Compound & Space group & Case & Theory & Remark & Result \\
\hline
Cu3InSe4 & I-42m & (100) surface, 8.4 Å film & r²SCAN+D4 & - & density of states within about 0.2 eV of the Fermi level 0.618 states/eV per atom \\
LaNiIn & P-62m & - & DFT (r2SCAN) & - & density of states within about 0.2 eV of the Fermi level 0.821 states/eV per atom \\
Ni$_{2}$AlP(001) surface & P2$_{1}$/c & 7.8 Å thick & r²SCAN+rVV10 & - & surface energy 2.3 J/m² \\
V3Si2 & P4/mbm & (100) surface, 6.3 Å film & MS1 & - & work function 4.4 eV \\
RbMg$_{4}$Sb$_{3}$ & R$\bar{3}$m & neutral magnesium vacancy (3-fold site), 32-atom supercell, referenced to the pure elements & DFT-LDA & doubtful: it includes the strain energy of another functional's geometry & defect formation energy 2.5 eV \\
Cd4SSe2Te & Amm2 & neutral Te-on-S antisite, 32-atom cell, from the pure elements & TM & doubtful: it includes the strain energy of another functional's geometry & defect formation energy 0.4 eV \\
KAs$_{4}$O$_{6}$Br & P6/mmm & neutral potassium self-interstitial, 36 atoms/cell & hybrid DFT (HSE06) & doubtful: a missing or small moment may come from starting with too little spin, or none & computed widest gap near the Fermi level 3.546 eV; computed gap between filled and empty levels 0.000 eV \\
Sc$_{6}$CN$_{2}$ & - & slab model of the (100) surface, about 14 Å thick, orientation given in the ordered crystal's axes, with aluminum in place of the outermost scandium & hybrid DFT (HSE06) & - & density of states within about 0.2 eV of the Fermi level 0.348 states/eV per atom \\
double perovskite Ca$_{2}$AlNbO$_{6}$(010) surface & - & 5.4 Å thick & hybrid DFT (HSE06) & - & ionization potential 6.0 eV \\
FrRbMnF5 & Pmmm & Ge substituting for Mn, 1 in 4 & r²SCAN+rVV10 & - & net spin moment of the cell 4.999 μB; largest spin moment on one atom 4.312 μB \\
Ba$_{2}$YZrO$_{6}$ & C2/m & - & HISS & - & density of states within about 0.4 eV of the Fermi level 0.663 states/eV per atom \\
Ru$_{3}$CuAl$_{2}$(10$\bar{1}$0) surface & P$\bar{3}$m1 & 7.3 Å thick & BEEF-vdW & doubtful: it includes the strain energy of another functional's geometry & surface energy 2.2 J/m² \\
Hf$_{6}$ZrC$_{3}$N$_{4}$ & C2/m & neutral hafnium vacancy (next to 6 C), 42-atom supercell, referenced to the pure elements & MACE-MPA-0 (machine-learned potential) & - & defect formation energy 7.2 eV \\
InAu$_{7}$Ge$_{2}$ & I4/mmm & nickel dopant on a gold site (4-fold site), 14.3% Ni substitution & rev-vdW-DF2 & - & density of states within about 0.4 eV of the Fermi level 0.417 states/eV per atom \\
Fe$_{3}$In(0001) surface & P6$_{3}$/mmc & 8.4 Å thick & MACE-MPA-0 (machine-learned potential) & - & surface energy 1.4 J/m² \\
MoSi$_{2}$ & - & slab model of the (101) surface, roughly 12 Å in thickness, outermost Si sites occupied by Al & PBEsol+SOC & - & density of states within about 0.2 eV of the Fermi level 0.760 states/eV per atom \\